We ran DFT (PBEsol) on a (10-10)-oriented Al3In2RhY3 surface in P-62m (12.3 Å thin film) and found that its γ_surf is 1.3 J/m2.

When a (110)-oriented CuPdYLa surface in F-43m (10.0 Å thin film) is calculated with DFT (PBEsol), the γ_surf is 0.9 J/m2.

We ran optPBE-vdW on a (001)-oriented Rh4MgGe6 surface in I-42m (4.5 Å thin film) (remark: doubtful: it includes the strain energy of another functional's geometry) and found that its γ_surf is 1.3 J/m2.

We ran DFT (r2SCAN) on a (001)-oriented RuV2 surface in Cmcm (10.5 Å thin film) and found that its γ_surf is 3.0 J/m2.

We ran MS2 on the (010) surface of SrSnS2 in Cm (8.8 Å film) (remark: doubtful: it includes the strain energy of another functional's geometry) and found that its γ_surf is 0.3 J/m2.

We ran hybrid DFT (HSE06) on a (100)-oriented GaTi3N surface in P4/mbm (11.3 Å thin film) (remark: doubtful: it includes the strain energy of another functional's geometry) and found that its γ_surf is 2.2 J/m2.

When a (010)-oriented Al4Cu2Co surface in Cm (6.9 Å thin film) is calculated with MACE-MPA-0 (machine-learned potential), the γ_surf is 1.5 J/m2.

We ran DFT (r2SCAN) on a (10-10)-oriented GaRu3Sc4 surface in R-3m (5.2 Å thin film) and found that its γ_surf is 2.0 J/m2.

We ran DFT (PBEsol) on a (010)-oriented IrV2Te6 surface in C2/m (4.0 Å thin film) and found that its γ_surf is 0.7 J/m2.

When a (010)-oriented Al2GaCa2 surface in C2/m (4.5 Å thin film) is calculated with DFT (r2SCAN), the γ_surf is 0.9 J/m2.

When a (010)-oriented PdCsBr3 surface in C2/m (21.4 Å thin film) is calculated with HSE12+SOC (remark: doubtful: it includes the strain energy of another functional's geometry), the γ_surf is 0.0 J/m2.

When a (100)-oriented Ag4NaCl5 surface in I4/mmm (3.9 Å thin film) is calculated with DFT (PBEsol), the γ_surf is 0.3 J/m2.

We ran hybrid DFT (HSE06) on a (010)-oriented Al4GaIr surface in I4_1/amd (8.4 Å thin film) (remark: doubtful: it includes the strain energy of another functional's geometry) and found that its γ_surf is 1.4 J/m2.

We ran hybrid DFT (HSE06) on a (110)-oriented Al4Ni5Sc surface in P4/mmm (6.1 Å thin film) (remark: doubtful: it includes the strain energy of another functional's geometry) and found that its γ_surf is 1.6 J/m2.

We ran DFT (r2SCAN) on the (100) surface of KGdPdO3 in C2/m (6.3 Å film) (remark: doubtful: it includes the strain energy of another functional's geometry) and found that its γ_surf is 0.7 J/m2.

We ran hybrid DFT (HSE06) on the (11-20) surface of V4InAlC2 in P-6m2 (7.3 Å film) (remark: doubtful: it includes the strain energy of another functional's geometry) and found that its γ_surf is 2.6 J/m2.